clean NiAl(110) with adsorbed Si2Cl6, coverage 1.08 per nm², intact
functional: rev-vdW-DF2
remark: the same calculation in r2SCAN+rVV10 missed its lab check; at best metastable, as a reacted form is lower in r2SCAN+rVV10
ΔE_ads (negative means binding): -0.46 eV

amorphous Si3N4 with 4.3 NH2 and 4.3 NH per nm², reaction [C5H7O2]* + Ru(EtCp)(NC4H4) → EtCp* + [C5H7O2]Ru(NC4H4) (Ru(EtCp)(NC4H4) = (ethylcyclopentadienyl)(pyrrolyl)ruthenium) at a full inhibitor layer of acetylacetone (enol) (bound by Hacac + NH2* → C5H7O2* + NH3; 3.4 per nm²), less one molecule per cell,, 1.16 nm² cell, gas at 10 Pa
functional: transition-state theory on ωB97M-V//r2SCAN+rVV10
remark: not checked against measurements; from a constrained structure, not a true saddle; its edge-sharing tetrahedra may be unusually reactive; one patch of a glass that a learned potential made; the final products' energy is unknown; the slab has a lower form; with estimated vibrations
base-10 logarithm of the per-site net rate in s⁻¹ at 150 °C, assuming no competing reactions: -69.9
base-10 logarithm of the per-site net rate in s⁻¹ at 250 °C, assuming no competing reactions: -56.9
base-10 logarithm of the per-site net rate in s⁻¹ at 350 °C, assuming no competing reactions: -48.0

Ge(110), with one H on each top Ge atom, etch step (*Ge)(*GeH)2GeH + H2O(g) + H2O(g) → (*Ge)(*GeH)2Ge(OH) + H2(g) + H2O(g) (H2O replacing H, with a second H2O as the proton's relay), 1.36 nm² cell
functional: transition-state theory on HSE06-D3(BJ)//r2SCAN+rVV10 with a CCSD(T) cluster correction
remark: r2SCAN+rVV10 missed its lab check on barriers
log₁₀ of the surface reaction rate constant k (s⁻¹) from the adsorbed state at 25 °C: -24.3
log₁₀ of the surface reaction rate constant k (s⁻¹) from the adsorbed state at 250 °C: -9.8
log₁₀ of the surface reaction rate constant k (s⁻¹) from the adsorbed state at 600 °C: -2.2

gas-phase reaction InH2Br → InH + HBr
functional: CCSD(T)//PBE0-D3(BJ)
remark: not checked against measurements
enthalpy of activation, ΔH‡, at T = 298 K for one step: 174.2 kJ/mol

gaseous AlMe(OEt), name: ethoxo(methyl)aluminium
functional: ωB97M-V without VV10//ωB97X-D3(BJ)
remark: not checked against measurements
mean static electronic polarizability ⟨α⟩: 12.5 Å^3

glassy InGaZnO4, O atom (bonded to 1 Ga and 2 Zn; 3.16 Å from the defect) at an O vacancy holding one H (charge -1; as H on metal; the missing O was bonded to 1 Ga and 2 Zn; nearest metals Ga at 1.8 Å, Zn at 2.1 Å, In at 2.5 Å, Zn at 3.0 Å and Zn at 3.4 Å)
functional: r²SCAN
remark: not checked against measurements; a learned potential made the glass; metals trap two of the electrons, and in HSE06 such forms are almost never as stable as charge +1; includes a lasting rearrangement of the glass; without the cell's charged background, about 0.2 eV higher per unit of positive charge; with the core hole its sign may differ
ΔE_B(O 1s, initial state) with respect to the pristine-film O average: -0.01 eV
ΔE_B(O 1s, initial state) with respect to the same site in the defect-free cell: 0.17 eV

CO2 adsorbed on the fluorinated m-ZrO2(-111) surface with a surface F density of 18.0 nm⁻², coverage 0.75 per nm², intact
functional: r2SCAN+rVV10
remark: not checked against measurements; the surface is metastable, as it has a lower form
ΔE_ads (negative means binding): -0.38 eV

interstitial F in amorphous In-Ga-Zn oxide (In:Ga:Zn = 1:4:1), at a site where it rests at charge -1 as a fluoride ion, with F bonded to In at 2.19 Å, In at 2.21 Å, Fermi level at the conduction band minimum, against ½F2
functional: HISS
remark: a learned potential made the glass; not checked against measurements; one site in one model
defect formation energy, q = -1: -4.53 eV

gas-phase reaction SiHBr3 → SiBr3 + H
functional: r2SCAN+rVV10//PBE0-D3(BJ)
remark: not checked against measurements
heat of reaction, ΔH, at 298 K: 347.5 kJ/mol

MoF6/anatase-TiO2(101), clean surface, coverage 0.86 per nm², reacted: split into MoF5 (on O and Ti) and F (on Ti), 1 Mo-F bond opened
functional: rev-vdW-DF2//r2SCAN+rVV10
remark: not checked against measurements; other products may be lower
adsorption energy with surface reaction, referenced to the gas-phase molecule (exothermic negative): -1.71 eV

MoP (P-6m2), Cu migration by the vacancy mechanism, on Mo's site, paired with a vacancy of Mo
functional: r²SCAN
remark: not checked against measurements; a structure wasn't relaxed in its final electronic state
binding energy of the solute–vacancy pair (positive values mean binding): 0.17 eV

model Ru native oxide: disordered RuO2 overlayer on Ru(0001), 3.8 OH per nm², reaction O-H* + MoOF4 → O-MoOF3* + HF, 1.57 nm² cell
functional: optB88-vdW//r2SCAN+rVV10
remark: r2SCAN+rVV10 missed its lab check on barriers; its electronic state is in doubt; one patch of a glass that a learned potential made
ΔE_TS (vs. separated reactants): -0.90 eV